Computed values

Calculations on Ca substituting for Ba (site 2 of 2) in Ba3FeSn2O9 (P-3m1) (1 in 9) with HSE06 yield a total magnetization of the cell of 12 μ_B and a largest on-site spin moment of 3.758 μ_B.

With optB88-vdW, we obtain for a neutral Mg-on-In antisite in SrMg2InGe (I4mm) (25-atom cell, from the pure elements) (remark: doubtful: it includes the strain energy of another functional's geometry) an energy of formation of 0.61 eV.

Calculations on ZnSrBa2 (P4mm) with r2SCAN yield a V/N of 46.6 Å3/atom.

With HLE17, we obtain for the (101) surface plane of Al5Ni4Ti (P4/mmm) (11.2 Å film) an electronic density of states near the Fermi level (within about 0.2 eV) of 0.589 states/eV per atom.

With PBEsol+DMFT, we obtain for the (110) surface plane of AlCuCoIr (F-43m) (8.2 Å film) a largest paramagnetic-state d-shell local moment at long times of 1.557 μ_B, an instantaneous d-shell moment (maximum over sites) of 1.825 μ_B and a ratio of the quasiparticle effective mass to the band mass of 2.825.

With PBEsol, we obtain for YLu3As2SbBi (Pm) a V/N of 25.3 Å3/atom.

Calculations on an ultrathin sheet of GaCrSe3 (Cmc2_1) (2 layers) with r²SCAN+rVV10 yield a largest on-site spin moment of 3.049 μ_B.

With PBEsol, we obtain for Ga2InZr2 (P4/mbm) an electronic density of states near the Fermi level (within about 0.4 eV) of 0.474 states/eV per atom.